## a Σ3(111) grain boundary in Cu, second form, with C for its roomy atom and its tight atom taken out, in a 5-fold cell
DFT (r2SCAN) results
segregation energy per defect: 0.25 eV
boundary energy: 1.06 J/m²
excess volume: 0.563 Å
specific resistance: 0.436 fΩ m²

## O-decorated (10$\bar{1}$4) grain boundary of Ru (interstitial site no. 1)
DFT (r2SCAN) results
segregation energy per defect: -2.55 eV
boundary energy: 0.36 J/m²
excess volume: 0.466 Å
specific resistance: 0.618 fΩ m²